Calculated properties

RPBE on rescaled r2SCAN geometries predicts that an unsupported (100) film with a thickness of 0.4 nm, made of cubic aluminum (Fm-3m) (2-atomic-layer-thick film) (remark: this method missed its lab check on elements' work functions) has an electron work function of 4.36 eV.
r²SCAN gives the hcp Ru(0001) / Al3-terminated C15 Al2La(111) junction (listed from the bottom up, matched at 13:3 surface cells, strained by up to 1.1%, each crystal's close-packed rows turned from the last one's by 16°) (remark: an idealized interface) an interlayer distance, lower Ru to upper Al2La of 2.06 angstrom, a shortest cross-interface Ru-Al distance, bottom Ru to top Al2La of 2.37 angstrom and a shortest cross-interface Ru-La distance, bottom Ru to top Al2La of 3.69 angstrom.
r2SCAN+rVV10 gives free-standing monolayer 1H-MoS2 with O in place of both S atoms of one column (simulation cell: periodic layer of 81 atoms) a vacuum-referenced HOMO energy of -6.11 eV and an absolute LUMO level on the vacuum scale of -4.48 eV.
r2SCAN+rVV10 gives wurtzite AlN with Hf on 6.25% of the cation sites and compensating vacancies on 2.08% of the cation sites ((0001) film at -3% biaxial strain, one quasi-random Al44Hf3N48 cell) (remark: not checked against measurements) a lattice parameter a of 3.044 angstrom and a c-axis length of 5.088 angstrom.
r2SCAN-D4//ωB97X-D3(BJ) predicts that the gas-phase dissociative ionization e⁻ + GeH2(OMe) → GeH(OMe)⁺ + H + 2 e⁻ (remark: not checked against measurements) has a thermochemical threshold E_th(0 K) of 10.49 eV.
rev-vdW-DF2 gives an ordered monolayer of the phosphonic acid C11H25O3P (R-PO(OH)2 → RPO3H* + ½ H2, R = undecyl) on clean Mo(110) (areal density 4.77 nm⁻², 1-molecule supercell) (remark: this kind of calculation missed its lab check; such tilts were far too large) a tilt angle of the tails relative to the surface normal of 33 degrees.
rev-vdW-DF2 predicts that an ordered monolayer of the aminosilane C12H29NSi (O-H* + R-SiMe2(NMe2) → O-SiMe2R* + HNMe2, R = octyl) on α-quartz SiO2(0001) with a surface concentration of geminal silanols of 9.7 × 10¹⁴ cm⁻² (remark: not checked against measurements; a small difference, which magnifies errors) has a ΔE_rxn per additional molecule for a coverage change from 1.95 to 2.44 nm⁻² (exothermic if negative) of -0.8 eV and a ΔE_rxn per additional molecule for a coverage change from 2.44 to 3.25 nm⁻² (exothermic if negative) of 0.2 eV.
r²SCAN gives a Ga atom (bonded to 4 O; 3.66 Å from the defect) at an O vacancy (charge 0; the missing O was bonded to 1 Ga and 2 Zn; nearest metals Zn at 1.8 Å, Zn at 2.4 Å, Ga at 3.5 Å, Zn at 3.6 Å and Zn at 3.6 Å) in InGaZnO4 (amorphous) (remark: not checked against measurements; a learned potential made the glass; it may ionize in a larger cell; includes a lasting rearrangement of the glass; with the core hole its sign may differ) an initial-state ΔBE(Ga 1s) vs. the Ga mean in the defect-free film of -0.08 eV and an initial-state Ga 1s core-level shift (CLS) from the same atom's binding energy in the pristine structure of -0.33 eV.
optB88-vdW//rev-vdW-DF2 predicts that Al(C2H5)2Cp adsorbed on Al-terminated Al3Ti(110) (remark: the same calculation in rev-vdW-DF2 missed its lab check) has a formation energy (against Al(C2H5)2Cp(g)) of -1.11 eV and a formation energy w.r.t. Al(s) + CH4(g) + H2(g) of 7.30 eV.
PW6B95-D3(BJ) on a saddle from the learned potential OrbMol-v2 predicts that the vapor-phase conversion of Co(CO)2(NO) and N2O to CoO(CO)2(NO) and N2 via oxygen transfer (remark: not checked against measurements; DFT didn't confirm this saddle; spin-contaminated) has an electronic energy change from the separated reactants to the transition structure on the singlet potential energy surface of 176.5 kJ mol⁻¹ and a transition-state electronic energy relative to the separated reactants (triplet path, step 2 of 2) of 106.2 kJ/mol.
r2SCAN+rVV10 gives the ligand transfer F* + Al(CH3)3 → CH3* + AlF(CH3)2, which hands CH3 to a top Hf atom (originally bonded to 6 F) on amorphous-phase HfF4 (surface area of 1.39 nm² per cell) (remark: one site of one small amorphous model) a Bader charge of the reacting F atom at the transition state of -0.84 e, a Bader charge of the reacting Hf atom at the transition state of 2.82 e, a Bader charge of the reacting Al atom at the transition state of 2.43 e and a Bader charge of the reacting C atom at the transition state of -0.67 e.
r2SCAN+rVV10 gives NH2 adsorbate on the clean (100) surface of copper (molecular adsorbate, areal density 0.99 nm⁻²) a shortest bond from adsorbate N to surface Cu of 1.94 angstrom and a maximum change in N–H bond length upon adsorption of -0.011 angstrom.